Calculated properties

Calculations on InAlP2 (P-4m2) with 3.12% of the P sites occupied by Se (6.8×10²⁰ cm⁻³) (atomically ordered alloy, neutral dopants on a regular lattice, r2SCAN cell of the dopant-free crystal, SOC off) with TASK on r²SCAN geometries (remark: not checked against measurements) yield a penetration of the Fermi level into the rigid conduction band of the undoped host filled with as many electrons of 0.159 eV and a DOS at the Fermi level in the rigid-band approximation (undoped host, same electron density) of 4.7e+21 per eV per cm³. Calculations on interstitial B at the coincidence interface of Si-terminated NiSi2(111) with O-terminated α-quartz SiO2(0001) (energetically preferred site, 0.88 nm² of interface per solute atom, 7:4 surface cells matched at 19.1°, mismatch strain of 2.4% and 2.4% taken up by SiO2) with DFT-r2SCAN (remark: an idealized interface, with no sites tried inside the SiO2; the partner has distorted) yield a minimum B-O distance from the solute of 1.40 Å, a QTAIM charge of the B solute of 0.19 e, a Hirshfeld spin moment of the B solute of 0.00 Bohr magnetons and a Voronoi cell volume of the B solute of 11.5 Å^3. With DFT-r2SCAN, we obtain for a Ga atom (bonded to 5 O at 1.91 to 1.99 Å) in amorphous mixed oxide of indium, gallium and zinc in the atomic proportions 4:1:1 (defect-free quenched configuration #5) (remark: such values missed their lab check; a learned potential made the glass) a ⁷¹Ga QCC (C_Q) of 9.8 MHz and an EFG tensor asymmetry of 0.31. With r²SCAN+rVV10, we obtain for an N atom (bonded to O and Co, and to 3 Mo of the surface) of intact adsorbed Co(CO)3(NO) on bare Mo(110) (coverage 0.89 per nm²) an internuclear distance of the nitrogen-oxygen bond of 1.36 Å, an internuclear distance of the nitrogen-cobalt bond of 1.88 Å, a d_min(N_ads–Mo_surf) of 2.10 Å, a largest N(adsorbate)–Mo(surface) bond distance of 2.18 Å and a perpendicular height above the outermost heavy atom of the adsorbate-free substrate of 1.5 Å. Calculations on the reaction O-H* + GaEt3 → O-GaEt2* + C2H6 (first ligand exchange) on a-InGaZnO4 (6.9 OH/nm²) (lateral cell size 1.16 nm²) with r²SCAN+rVV10 (remark: one patch of a glass that a learned potential made) yield an energy of the slab's highest occupied state with respect to vacuum prior to reaction of -5.87 eV, a slab LUMO energy relative to vacuum before the reaction step of -4.00 eV and an outward dipole moment of the cell at the transition state relative to the unreacted surface of 0.06 e Å. With LDA on r²SCAN+rVV10 geometries, we obtain for a tetragonal P4mm KNbO3(001) ferroelectric capacitor with Au(001) electrodes under short-circuit boundary conditions (film: 16 cation layers, terminations: NbO2 (bottom) and KO (top), electrodes: fcc Au strained to the film, model: abrupt single-domain, polarization: up, spontaneously reversed from down) (remark: not checked against measurements; sensitive to the k-mesh; a band edge is near the Fermi level in r2SCAN+rVV10, so carriers may spill into the film) an E_z in the film (+z along the out-of-plane polarization) of 3.8 MV/cm. With DFT-r2SCAN, we obtain for N diffusion along the coincidence interface between Mo (110) and the (0001) face of β-Si3N4 (15:2 lattice match, 19.5° rotation, strains of 3.6% and 1.5% in Si3N4) (remark: this method missed its lab check; an idealized interface) a relative energy of substitutional N, referenced to the most stable N state there of 1.10 eV and an energy penalty for interstitial occupancy by N relative to its most stable state there of 0.00 eV. Calculations on an O atom (bonded to 2 In and 2 Zn; 3.38 Å from the defect) at an O vacancy with one H 3.4 Å away (charge -1; as H on metal; the missing O was bonded to 1 In, 1 Ga and 2 Zn; the metals nearest to the vacant site are In at 1.4 Å, In at 2.1 Å, In at 2.1 Å, Zn at 3.0 Å and Ga at 3.4 Å) in amorphous mixed oxide of indium, gallium and zinc in the atomic proportions 4:2:3 with DFT-r2SCAN (remark: such values missed their lab check; a learned potential made the glass; metals trap two of the electrons, and in HSE06 such forms are almost never as stable as charge +1) yield a ¹⁷O quadrupole coupling C_Q (eQV_zz/h) of -1.89 MHz and an EFG tensor asymmetry of 0.81. Calculations on the hydrolysis of the Si–O bond of Si(OH)2F-OH in aqueous solution (associative pathway in pure water, 3 extra explicit H2O) with ωB97M-V/SMD//B3LYP-D4 (remark: this method missed its lab check) yield a relative electronic energy of the pre-reactive complex (separated reactants set to zero) of -44.0 kJ mol⁻¹, an E_el(TS1, Si-O formation) − E_el(separated reactants) of -21.2 kJ mol⁻¹, an electronic energy ΔE of the first intermediate (an adduct) with the separated reactants as zero of -30.2 kJ mol⁻¹, a second-step (2 H transfers) transition-state electronic energy relative to the reactants at infinite separation of -1.0 kJ mol⁻¹, an electronic energy of the adduct intermediate IM2 with respect to the separated reactants of -16.2 kJ mol⁻¹ and an electronic energy change from the separated reactants to transition state 3 (hydrogen transfer) of -16.9 kJ mol⁻¹. With PBEsol on r²SCAN geometries, we obtain for dissolved Mn in ZrC in No. 225 (chemical potentials bounded by the elemental phases or spontaneous vacancy formation, competing compounds not considered) (remark: not checked against measurements) a Q_int (equilibrium, Zr-rich, from the most stable site) of 3.65 eV and a Q_int (equilibrium, C-rich, from the most stable site) of 4.62 eV. Calculations on InAlP2 (P-4m2) with 3.12% of the P sites occupied by Ge (6.8×10²⁰ cm⁻³) (atomically ordered alloy, neutral dopants on a regular lattice, r2SCAN cell of the dopant-free crystal, SOC off) with LAK on r²SCAN geometries (remark: not checked against measurements) yield a calculated mean height above the valence band edge of the minority-spin impurity band in the forbidden gap of 0.66 eV, a calculated lower edge of the minority-spin impurity band in the gap relative to the VBM of 0.57 eV, a calculated top of the minority-spin in-gap impurity band relative to the VBM of 0.81 eV, a fractional occupancy of the in-gap impurity band in the minority-spin channel of 0.0 %, a Ge character of the minority-spin in-gap impurity band of 28 % and a combined contribution of the sites adjacent to the Ge dopant to the spin-minority defect band in the gap of 28 %. Calculations on the reaction Si3H8* → SiH3SiHSiH3* + H* on Ru/Si-terminated CsCl-type RuSi(110) precovered with 3.1 PF3 per nm² (0.97 nm² cell) with optB88-vdW//rev-vdW-DF2 (remark: not checked against measurements; an adsorbate has partly split; it may split as it lands; an adsorbed state may be short-lived) yield a reaction energy with each species adsorbed separately of -0.10 eV. With ωB97M-V//ωB97X-D3(BJ), we obtain for the vapor-phase ligand metathesis of HfCl4 with Ga(CH3)3 giving Hf(CH3)Cl3 and Ga(CH3)2Cl (remark: not checked against measurements) a ΔH of reaction at 298 K of 33.0 kJ mol⁻¹, a ΔG_r at 1 bar and 100 °C of 25.9 kJ mol⁻¹, a ΔG_r at 1 bar and 200 °C of 23.5 kJ mol⁻¹, a ΔG_r at 1 bar and 300 °C of 21.1 kJ mol⁻¹ and a ΔG_r at 1 bar and 400 °C of 18.5 kJ mol⁻¹. With PBE0-D3(BJ)//ωB97X-D3(BJ), we obtain for the initial complex formed between TiBr4 and SiHCl in the gas phase en route to the insertion product Ti(SiHBrCl)Br3 (2S+1 = 1) (remark: not checked against measurements) an enthalpy change from the free reactants at 298 K of -78.5 kJ mol⁻¹. With r²SCAN molecular dynamics, we obtain for the recoil ejection of Br from the surface of bare p(2×2) buckled-dimer (100) surface of germanium modified by adding 3.1 bromine atoms per square nanometer (3.893 eV Br recoil perpendicular to and away from the surface, outermost site, 1 Br–Ge surface bond, cell area 1.28 nm², 0 K, one run) a local moment μ_Br (within atomic spheres, t = 17.31 fs) of 0.00 Bohr magnetons, a local moment μ_Br (within atomic spheres, t = 38.36 fs) of 0.00 Bohr magnetons, a local moment μ_Br (within atomic spheres, t = 64.44 fs) of 0.00 Bohr magnetons, a local moment μ_Br (within atomic spheres, t = 97.89 fs) of 0.36 Bohr magnetons and a local moment μ_Br (within atomic spheres, t = 133.89 fs) of 0.47 Bohr magnetons. Calculations on an m-Hf0.5Zr0.5O2 (001) slab in vacuum (P21/c, 6 cation layers) (layer-ordered Hf/Zr, (2×1) surface cell, no adsorbates, 2 La on Hf sites with 1 O vacancy per 53 Å² cell, dopants one cation layer below the surface on the face with the lower pre-doping vacuum level) with r²SCAN+rVV10 (remark: not checked against measurements; the doped film is only metastable) yield a layer-resolved mean bond-vector change on doping, cation layer 1 from the higher-E_vac face of the pristine film of 0.04 Å, a layer-resolved mean bond-vector change on doping, cation layer 2 from the higher-E_vac face of the pristine film of 0.04 Å, a layer-resolved mean bond-vector change on doping, cation layer 3 from the higher-E_vac face of the pristine film of 0.08 Å, a layer-resolved mean bond-vector change on doping, cation layer 4 from the higher-E_vac face of the pristine film of 0.24 Å, a layer-resolved mean bond-vector change on doping, cation layer 5 from the higher-E_vac face of the pristine film of 0.71 Å and a layer-resolved mean bond-vector change on doping, cation layer 6 from the higher-E_vac face of the pristine film of 0.51 Å. Calculations on an O atom (bonded to 2 In and 2 Ga; 2.76 Å from the defect) at an O vacancy holding one H (charge +1; as H on metal; the missing O was bonded to 2 In, 1 Ga and 1 Zn; nearest metals Ga at 1.9 Å, Zn at 2.1 Å, In at 2.3 Å, In at 2.7 Å and In at 3.2 Å) in amorphous mixed oxide of indium, gallium and zinc in the atomic proportions 3:2:1 with DFT-r2SCAN (remark: such values missed their lab check; a learned potential made the glass) yield a ¹⁷O quadrupole coupling C_Q (eQV_zz/h) of -2.31 MHz and an EFG tensor asymmetry of 0.68. With PBEsol on r²SCAN geometries, we obtain for Zr-site K in amorphous ZrB2 (avg. over sites) (remark: not checked against measurements; a learned potential made the glass) a substitutional defect formation energy (bulk K and bulk Zr reservoirs) of 5.15 eV. With rev-vdW-DF2//r²SCAN+rVV10, we obtain for the reaction O-Si(SiCl3)Cl(OH)* + H2O → O-Si(SiCl3)(OH)2* + HCl (co-reactant's ligand exchange; following O-H* + Si2Cl6 → O-Si(SiCl3)Cl2* + HCl and then O-Si(SiCl3)Cl2* + H2O → O-Si(SiCl3)Cl(OH)* + HCl; the grafted Si is bonded to one O of the surface; SiCl3 = trichlorosilyl) on α-cristobalite SiO2(101) at a hydroxyl coverage of 4.9 nm⁻² (one OH per silanol Si) (lateral cell size 1.63 nm²) (remark: r2SCAN+rVV10 missed its lab check on barriers; a higher saddle may lie on the way; a lower path may exist) an E_act (adsorbed reactants → TS) of 1.17 eV, a TS energy relative to isolated reactants of 0.44 eV and a reverse barrier height measured from the adsorbed product state of 0.84 eV. With r²SCAN+rVV10//rev-vdW-DF2, we obtain for a CH overlayer on the Al/Cu-terminated η2-CuAl(001) surface, indexed with b < c < a (lateral cell area: 1.23 nm²) (remark: not checked against measurements; the surface itself rearranges; at best metastable in rev-vdW-DF2; lies above a mixture of thinner and denser layers in rev-vdW-DF2) an integral formation energy per adsorbate at 10.6 nm⁻², CH4(g)/H2(g) references of 2.02 eV. Calculations on interstitial Pt in InAl3As4 in P-43m (an ordered alloy) with r²SCAN with HSE06 band edges (remark: a lower state may be missing; spin-orbit coupling matters here, and is left out; less sure for a partly filled d or f shell; a charge may not be stable) yield a (+2/+1) defect level above the top of the valence band of 0.02 eV, a (+2/+1) defect level below the bottom of the conduction band of 2.13 eV, a (0/-1) defect level above the top of the valence band of 2.04 eV and a (0/-1) defect level below the bottom of the conduction band of 0.11 eV. With r²SCAN on HSE06 geometries, we obtain for F on O's site next to Ga on Hf's site in HfZrO4 in Pc (polar orthorhombic phase, Hf and Zr in alternate (001) planes, charge -1, spin 1/2, on the O site with 2 Hf and 1 Zr at a mean 2.11 Å, about C1 symmetry, nucleus: Hf with 7 O at 2.04 to 2.26 Å, 3.5 Å from the atom with the most spin) (remark: this charge is never the stable one) a Voronoi spin population of the atom of 0.006 electrons. With DFT-HSE06, we obtain for Rh_Al in rhombohedral perovskite LaAlO3 (remark: less sure for a partly filled d or f shell; r2SCAN misplaces the host's 4f levels; the host's gap may be too narrow) a (-1/-2) defect level above the top of the valence band of 5.00 eV and a (-1/-2) defect level below the bottom of the conduction band of 0.48 eV. With collision theory for hard spheres 5 Å across, we obtain for the gas-phase oxidative addition of SiH2Cl2 to CoH(PF3)3 to form CoH2(SiHCl2)(PF3)3 (remark: not checked against measurements; no saddle was found, and the real rate may be far lower; may be far slower at low pressure) a base-10 logarithm of an upper limit to the limiting high-pressure rate constant k_∞ in cm³ molecule⁻¹ s⁻¹ at 100 °C of -9.6, a base-10 logarithm of an upper limit to the limiting high-pressure rate constant k_∞ in cm³ molecule⁻¹ s⁻¹ at 200 °C of -9.5, a base-10 logarithm of an upper limit to the limiting high-pressure rate constant k_∞ in cm³ molecule⁻¹ s⁻¹ at 300 °C of -9.5 and a base-10 logarithm of an upper limit to the limiting high-pressure rate constant k_∞ in cm³ molecule⁻¹ s⁻¹ at 400 °C of -9.5. Calculations on an interstitial Co atom located within the sheet of suspended monolayer InSe with r²SCAN+rVV10 (remark: such values missed their lab check) yield a (+2/+1) defect level above the top of the valence band of -0.78 eV, a (+2/+1) defect level below the bottom of the conduction band of 2.85 eV, a charge-state transition energy E(+2/+1) on the absolute vacuum scale of -7.05 eV, a (+1/0) defect level above the top of the valence band of 0.99 eV, a (+1/0) defect level below the bottom of the conduction band of 1.08 eV and a charge-state transition energy E(+1/0) on the absolute vacuum scale of -5.28 eV. With rev-vdW-DF2, we obtain for the band of the Si-Cl stretch of Cl bonded to Si (one mode per cell) at the reacting site after the step SnCl4(g) → SnCl3* + Cl* (at two bonded surface atoms (bare Si and bare Si)) on otherwise hydrogen-terminated Si(110) surface (A_cell = 1.3 nm²) (remark: the product may have lower forms) a harmonic wavenumber of 502 cm⁻¹. With ωB97M-V//r²SCAN+rVV10, we obtain for the reaction Ti(HCOO)3* + F* → Ti vacancy + TiF(HCOO)3(g) at a top Ti atom (originally bonded to 4 O and 2 F) on anatase TiO2(101) fluorinated to 10.3 F per nm² (A = 1.16 nm² per surface cell) (remark: not checked against measurements) an E_des of the etch product of 3.47 eV. Calculations on an O atom (bonded to 4 In; 2.80 Å from the defect) at an O vacancy (charge +2; the missing O was bonded to 3 In and 1 Ga; nearest metals In at 2.3 Å, Ga at 2.4 Å, In at 2.5 Å, In at 3.2 Å and Ga at 3.5 Å) in a-In-Ga-O (cation ratio In:Ga = 2:1) with LAK on r²SCAN geometries (remark: such values missed their lab check; a learned potential made the glass) yield a ¹⁷O quadrupole coupling C_Q (eQV_zz/h) of -3.32 MHz. With r²SCAN + harmonic transition-state theory, we obtain for an excess hydrogen atom in a-Ru37Ta37N26 (average over simulation cells, without tunneling correction) (remark: not checked against measurements; for H in metallic glasses such barriers are mostly above the measured ones; a learned potential made the glass; may be off by several orders of magnitude) a decimal logarithm of diffusivity D in m²·s⁻¹ at T = 25 °C of -20.4, a decimal logarithm of diffusivity D in m²·s⁻¹ at T = 100 °C of -17.6 and a decimal logarithm of diffusivity D in m²·s⁻¹ at T = 400 °C of -12.7. Calculations on the etch step *Zn + *SH + HCl(g) → *Zn-Cl + H2S(g) (HCl turning SH into H2S) on zinc-blende ZnS(110), one H2S per outermost Zn, one in three present as SH + H (A = 1.22 nm² per surface cell) with RPBE//r²SCAN+rVV10 (remark: not checked against measurements; the reference surface relaxed to a lower form) yield a ΔE_ads before reaction (negative if bound) of 0.00 eV, an overall reaction energy, separated reactants to separated products of -0.46 eV and a reaction energy from the separated reactants to the separated products, at the best site found of -0.44 eV. With r²SCAN+rVV10 on r²SCAN geometries, we obtain for cleavage on the (311) plane of Pt in No. 225 (interlayer spacing 1.19 Å at the cleavage plane) (remark: not checked against measurements) a relaxed work of separation W_sep in the 1×1 surface cell (both surfaces combined) of 4.79 J/m², a rigid W_sep (both faces together, unrelaxed) of 5.20 J/m² and a rigid-block cohesive strength estimated at the separation of maximum traction in r2SCAN of 29.8 GPa. With RPBE//rev-vdW-DF2, we obtain for the reaction CH3CH2OH* → CH3CH2O* + H* on Rh(111) precovered with 9.9 F per nm² (1.01 nm² cell) (remark: the barrier may be too high, as the path starts above the reactants' lowest state) a transition-state energy relative to the adsorbed reactant of 2.23 eV, an E_a of the reverse step, with the products adsorbed apart as the reference of 1.13 eV, an E_a,app (from the gas-phase reactant) of 1.45 eV and a transition-state destabilisation relative to the clean surface, both energies referenced to the gas (positive = less stable) of 0.45 eV.